Computed values

a TiBr4/purge/Si2Cl6/purge/H2/purge thermal ALD cycle for TiSi2 on C54-TiSi2(111) (Si-terminated) (doses: 10 Pa for 2 s then 100 Pa for 10 s then 100 Pa for 10 s, with 5 s purges) was studied in a mean-field microkinetic model on rev-vdW-DF2 (worse than guessing on published processes) (remark: this model missed its lab check; saturation is unsure, as dense layers rebuild the surface; no growth of TiSi2; that may be false, as this functional puts deposition too far uphill), where its net Si growth per cycle at 400 °C equals -0.20 atoms/nm² and its net Ti growth per cycle at 400 °C equals -0.098 atoms/nm².